{"compound": "TmNiPdSn", "space_group": "F-43m", "method": "a learned potential, on a structure that the potential relaxed and DFT didn't", "volume after relaxation with a machine-learning interatomic potential instead of DFT [Å³ per atom]": 17.34, "ΔE_f with both energy and relaxation from an ML potential instead of DFT [eV per atom]": -0.747, "machine-learned force field energy above the hull of competing phases (MLFF-optimised geometry, not optimised by DFT) [meV atom⁻¹]": 44}